{"compound": "CdHg2ZnTeS3", "space_group": "Amm2", "system": "+4.5% shear strain between [010] and [001]", "method": "PET-MAD-S 1.6 (machine-learned potential)", "lowest optical phonon at the zone centre (negative if imaginary) [cm⁻¹]": 19.60}